First-principles data

With r2SCAN, we obtain for Cu$_{2}$GaZr (P6$_{3}$/mmc) (keeping the ZrCu$_{2}$Sn lattice) a N(E) within ~0.2 eV of E$_{F}$ of 0.499 states/eV per atom.
Calculations on LuSi$_{2}$SrZn$_{2}$ (P-3m1) with PBEsol+SOC yield a N(E) within ~0.2 eV of E$_{F}$ of 0.481 states/eV per atom.